Formula; Symmetry; Theory; Remark; ΔH_f [eV/atom]
LaCu4Zn2; I4/mmm; r2SCAN+rVV10; -; -0.20
LaGaSi; Pmmm; rVV10; doubtful: it includes the strain energy of another functional's geometry; -0.64
LuScV2O8; I-4; HSE06; -; -3.01
LiLaSe2; P-3m1; r²SCAN; -; -1.92
LaTiIr2Ga; I-4m2; PBEsol; -; -0.74
InGaS2; P21/m; PET-OMAD-S (machine-learned potential); -; -0.49
Na2HfBr6; C2/m; GAM; -; -1.43
YCuOSe; P4/nmm; LDA; -; -2.18